Computed values

## non-crystalline In–Ga–Zn oxide with [In]:[Ga]:[Zn] = 2:1:2, O atom (of a hydroxyl; neighbours In at 2.21 Å (which has 6 O), In at 2.32 Å (6 O), In at 2.34 Å (5 O); H at 0.993 Å; 0.99 Å from the defect) at interstitial H (charge +1; as a hydroxyl; nearest metals In at 2.5 Å, Ga at 2.7 Å, In at 2.7 Å, In at 2.9 Å and Ga at 2.9 Å)
LAK ΔSCF on r2SCAN geometries results
remark: a learned potential made the glass; without the cell's charged background, about 0.2 eV higher per unit of positive charge
core-level O 1s binding-energy shift (relative to its element's mean in the defect-free film): 1.71 eV

## the gas-phase dissociative ionization e⁻ + Rh(Me-amd)(C2H4) → Rh(Me-amd) + C2H4⁺ + 2 e⁻, Me-amd: N,N'-dimethylacetamidinato
r2SCAN-D4//ωB97X-D3(BJ) results
remark: not checked against measurements; a ground state's spin is unsure
thermochemical threshold energy at 0 K: 12.43 eV

## N<sub>2</sub>(ads) → 2 N(ads) on Mo(110) covered with 7.1 NH nm⁻², A = 1.12 nm²
rev-vdW-DF2 results
remark: not checked against measurements; the layer has a lower arrangement that the search missed; the search may have missed a lower arrangement of the layer
reaction energy (each species adsorbed separately): -2.19 eV

## wz-Al<sub>0.83</sub>Sc<sub>0.17</sub>N with a cation-site La concentration of 12.5%, 0 GPa, one Al<sub>34</sub>Sc<sub>8</sub>La<sub>6</sub>N<sub>48</sub> quasirandom supercell, spatially uniform +P to −P switching through P6_3/mmc
r2SCAN+rVV10 results
remark: this method missed its lab check; real films switch at far lower fields
intrinsic coercive field from the path's steepest slope (forward): 24.7 MV/cm
intrinsic coercive field from the path's steepest slope (backward): 31.0 MV/cm

## SiFI<sub>2</sub>* → SiFI* + I* on the Si-terminated tetragonal MoSi<sub>2</sub>(112) surface
harmonic transition-state theory on r2SCAN+rVV10//rev-vdW-DF2 results
remark: the same calculation in rev-vdW-DF2 missed its lab check on barriers
log10 of the forward rate constant in s⁻¹ (200 °C): 11.9
log10 of the forward rate constant in s⁻¹ (300 °C): 12.0
log10 of the forward rate constant in s⁻¹ (400 °C): 12.1
log10 of the backward rate constant in s⁻¹ (300 °C, per site at unit coverages): 8.8

## a bilayer of α-In2Se3-type Ga2Se3 (fourfold side up) on α-In2Se3-type Ga2Se3 (fourfold side down) in AbBcA BcAaB stacking, sites lettered from the bottom, anions in capitals
optB86b-vdW results
remark: not checked against measurements
valence band maximum relative to the vacuum above: -4.995 eV
conduction band minimum relative to the vacuum above: -4.243 eV

## Ag + Ba system (two neutral atoms in free space), lowest state found, impact parameter b = 0, vs. E<sub>cm</sub>
scalar-relativistic CCSD(T) results
remark: not checked against measurements; less sure, as one determinant describes the pair poorly
distance of closest approach (at 10 eV): 1.797 Å
distance of closest approach (at 30 eV): 1.525 Å

## low quartz (silica), Pt at an interstitial site (Pt<sub>i</sub>), most favourable atomic arrangement for each defect charge
r2SCAN results
remark: not checked against measurements
transition level above valence band (+1/0): 2.61 eV
pressure coefficient of the transition level's height above the valence band (+1/0): 39 meV/GPa
pressure coefficient of the transition level's depth below the conduction band (+1/0): 54 meV/GPa

## amorphous Ga-Zn oxide (Ga:Zn = 1:2), O atom (bonded to 1 Ga and 3 Zn; 3.18 Å from the defect) at interstitial H (charge -1; as a hydroxyl; nearest metals Ga at 2.3 Å, Zn at 2.4 Å, Ga at 2.7 Å, Ga at 2.8 Å and Zn at 2.9 Å)
r2SCAN results
remark: not checked against measurements; a learned potential made the glass; metals trap two of the electrons, and in HSE06 such forms are almost never as stable as charge +1; without the cell's charged background, about 0.2 eV higher per unit of positive charge; with the core hole its sign may differ
initial-state O 1s binding-energy shift (relative to its element's mean in the defect-free film): 0.12 eV
initial-state O 1s binding-energy shift (relative to the same atom without the defect): 0.41 eV

## P42/nmc tetragonal Hf<sub>0.5</sub>Zr<sub>0.5</sub>O<sub>2</sub>:(Al,F), Al on 3.12% of cation sites, F on 1.56% of anion sites, zero pressure, one Zr<sub>16</sub>Hf<sub>15</sub>AlO<sub>63</sub>F SQS
r2SCAN+rVV10 results
density: 8.107 g/cm³
effective polar phonon frequency: 182 cm-1

## gas-phase reaction SiHMe(OEt)2 + H2O → SiMe(OH)(OEt)2 + H2
PBE0-D3(BJ) results
magnitude of the transition state's imaginary frequency: 1258 cm-1
O-H distance in the transition state (breaking bond): 1.183 Å
Si-H distance in the transition state (breaking bond): 1.795 Å
H-H distance in the transition state (forming bond): 1.052 Å
Si-O distance in the transition state (forming bond): 1.874 Å

## gaseous Sb(NMe2)2⁻, singlet, anion of: bis(dimethylamido)antimony
ωB97X-D3(BJ) results
Sb-N distance (center to ligand): 2.090 Å
N-Sb-N angle: 100 degrees

## splitting of SiF<sub>3</sub>CH<sub>3</sub>* into CH<sub>3</sub>* and SiF<sub>3</sub>* on the NbSi<sub>2</sub>(10-12) surface with silicon as the outermost layer
optB88-vdW//rev-vdW-DF2 results
remark: the same calculation in rev-vdW-DF2 missed its lab check; the surface itself rearranges; a much lower path may exist; DFT didn't follow the whole path
activation barrier from the adsorbed reactant: 1.25 eV
energy of the transition state relative to the gas-phase reactant: 0.85 eV

## polar orthorhombic (Pca21) Hf<sub>0.5</sub>Zr<sub>0.5</sub>O<sub>2</sub> with Ge on 6.25% of the cation sites, (001) thin film, in-plane biaxial strain -1%, one Hf<sub>15</sub>Zr<sub>15</sub>Ge<sub>2</sub>O<sub>64</sub> quasirandom supercell, homogeneous ferroelectric switching along the Pbcm path in which O²⁻ penetrates the cation planes
PBEsol results
remark: not checked against measurements
switching barrier: 150.8 meV per formula unit
energy of the reversed state relative to the start, with the dopants left in place: 1.1 meV per formula unit
spontaneous polarization (half the charge switched along c): 74.7 μC/cm²

## gas-phase ion-pair formation e⁻ + Hf(tBu)Cl3 → Hf(tBu)Cl2⁺ (rearranged) + Cl⁻ + e⁻
PBE0-D3(BJ)//ωB97X-D3(BJ) results
remark: not checked against measurements
thermochemical threshold energy at 0 K: 8.30 eV

## β-Si<sub>3</sub>N<sub>4</sub>(0001) with 6.0 OH/nm² and 6.0 NH/nm², reaction Ru(PhEt)(Et-chd) → Ru(PhEt)* + Et-chd (Ru(PhEt)(Et-chd) = (1-ethyl-1,4-cyclohexadiene)(ethylbenzene)ruthenium), supercell area of 1.50 nm²
HSE06-D3(BJ)//r2SCAN+rVV10 results
remark: not checked against measurements; the slab has a lower form
reaction energy (from the separated reactants to the separated products): 2.06 eV